DFT results

According to r2SCAN+rVV10, niobium telluride (Nb3Te2) [I4/mmm] has a cell volume per atom of 22.6 Å³ per atom.